Computed values

Crystal	Space group	Theory	Remark	Energy of formation [eV/atom]
cubic Ca$_2$Ta$_2$O$_7$	Fd$\bar{3}$m	r²SCAN	-	-3.34
cubic PAuF$_6$	Fm$\bar{3}$m	SevenNet-l3i5 (machine-learned potential)	-	-2.01
orthorhombic TiWCo$_5$RhAl$_4$	Pmmm	PBEsol	-	-0.44
orthorhombic TaVPt$_4$Ni$_2$	C222	PBEsol	-	-0.52
orthorhombic V$_5$ZnC$_2$	Immm	r²SCAN	-	-0.42
rhombohedral Nb$_3$Ru$_4$Zn	R$\bar{3}$m	r2SCAN+SOC	-	-0.37
SrNi2GaAl	I-4m2	HSE06	doubtful: it includes the strain energy of another functional's geometry	-0.32
SnCuYS₃	#11	HSE06	-	-1.20
tetragonal BaNa$_2$HfSe$_4$	I$\bar{4}$2m	HSE06	-	-1.58
antiperovskite Sc$_3$PbB	-	r²SCAN	-	-0.64
tetragonal BaRu$_2$SbP	I4mm	r²SCAN	-	-0.80
monoclinic Cd$_3$SbI$_3$	Pm	PBEsol	-	-0.47